PBEsol run on MnHgSe2 (11-20) surface (R-3m), 6.7 Å thin film finished: N(E) within ~0.2 eV of EF = 0.506 states/eV per atom, spin polarisation of the electronic states near the Fermi level = 8.49 %, highest spin magnetic moment among all atomic sites = 3.075 μB
HSE06 run on MgLaCuZn (F-43m), neutral vacancy on the Mg sublattice (VMg), 32-atom supercell, elemental reference states (remark: doubtful: it includes the strain energy of another functional's geometry) finished: E_form = 1.77 eV
r2SCAN-L run on SbVO4 (I4_1md), neutral vanadium antisite on the Sb site, cell size N_atoms = 24 finished: total magnetization of the cell = 8 μB, highest spin magnetic moment among all atomic sites = 1.713 μB
r2SCAN run on V3Rh2Pt (P4/mmm) finished: unit cell dimension a = 2.704 angstrom, cell length c = 11.16 angstrom, crystallographic density Dx = 11.26 g/cm3, mean nearest-neighbor separation = 2.651 angstrom, smallest interatomic separation = 2.637 angstrom
optB88-vdW run on Sc9Bi3CN2 (P-3m1) (remark: doubtful: it includes the strain energy of another functional's geometry) finished: enthalpy of formation = -1.00 eV/atom
r2SCAN run on Ti2Rh (I4/mmm), Hf dopant on a Rh site (HfRh), 1 out of 9 finished: N(E) within ~0.4 eV of EF = 0.843 states/eV per atom
MVS run on Y2Sc3InN6 (Pm), neutral vacancy on the Y sublattice (VY) (site 1 of 2), cell size N_atoms = 24 (remark: doubtful: the moment doesn't fit the electron count, so bands are partly filled on this k-mesh) finished: total magnetization of the cell = 2.706 μB, highest spin magnetic moment among all atomic sites = 0.357 μB
HSE06 run on LiBaAlF6 (11-20) surface (P312), 10.3 Å thin film finished: calculated lowest direct bandgap = 8.033 eV
HSE06 run on Fr5Br4I (Immm), (100) surface, 10.5 Å film finished: E_vac − E_CBM = 1.55 eV
r2SCAN run on Al5N4As (Cm), In substituting for Al (next to 4 N), 1 in 15 finished: substitution energy E_sub = 2.87 eV
PBEsol run on CaCu9Cd2 (1 0 0) surface (P4/mbm), 4.1 Å thin film finished: workfunction = 4.46 eV
CAM-B3LYP run on SrP (P-62m), Si substituting for P (site 1 of 2), 1 in 18 finished: total magnetization of the cell = 1 μB, highest spin magnetic moment among all atomic sites = 0.165 μB
LDA run on V4ZnGeC2 (P-6m2) finished: N(E) within ~0.2 eV of EF = 0.573 states/eV per atom
HSE06 run on chalcopyrite CuInSe2 (I-42d), Gd dopant on an In site (GdIn), 1 out of 8 finished: calculated widest band gap in the vicinity of the Fermi level = 0.922 eV, calculated E_LUMO − E_HOMO = 0.922 eV, total magnetization of the cell = 7 μB, highest spin magnetic moment among all atomic sites = 6.895 μB [expt.: undoped CuInSe2 (chalcopyrite, I-42d): band gap 0.98 eV]
r2SCAN+SOC run on BaMg4Ge3 (P4/mmm), neutral vacancy on the Ge sublattice (VGe) (8-fold site), cell size N_atoms = 32 finished: N(E) within ~0.4 eV of EF = 0.216 states/eV per atom
PBEsol run on Sc5As4Se (I4/m) finished: second-order elastic constant C33 = 217.7 GPa, second-order elastic constant C44 = 45.18 GPa, Hill-averaged Poisson ratio = 0.232, longitudinal sound velocity vl (polycrystalline) = 5.852 km s⁻¹, aggregate shear-wave velocity VS = 3.457 km s⁻¹, Debye temperature from elastic constants = 421.7 K
r2SCAN run on La8CoPd3 (R-3m) (remark: doubtful: it includes the strain energy of another functional's geometry) finished: excess enthalpy over a mechanical mixture of R-3m La2Pd and R-3m La2Co = -12.68 meV per atom
vdW-DF3-opt1 run on CsTlZn2Sb2 (P-3m1) (remark: doubtful: the gap is so narrow that the bands may be inverted) finished: electron band mass = 0.02 m₀
PBEsol run on Sc4PtIn3 (1 1 0) surface (P4/mmm), 9.1 Å thin film (remark: doubtful) finished: N(E) within ~0.2 eV of EF = 0.711 states/eV per atom
HSE06 run on NbPd2Al3 (1 0 1) surface (P4/mmm), 5.6 Å thin film finished: workfunction = 4.45 eV
r2SCAN+rVV10 run on Sc3BiSe4TeS (Cm) finished: mean separation ⟨d⟩ between bismuth and its 6 closest neighbors = 2.966 angstrom, mean separation ⟨d⟩ between scandium and its 6 closest neighbors = 2.770 angstrom
HSEsol run on K2CdSbH (P21/m), (010) surface, 4.8 Å film finished: valence band maximum below the vacuum level = 3.35 eV
r2SCAN run on K2CuNbSe4 (0 1 0) surface (Fddd), 10.0 Å thin film finished: calculated band gap Eg = 1.11 eV
HISS run on Mo2Co5Rh (Amm2) finished: N(E) within ~0.4 eV of EF = 0.385 states/eV per atom, spin polarisation of the electronic states near the Fermi level = 3.30 %, highest spin magnetic moment among all atomic sites = 1.995 μB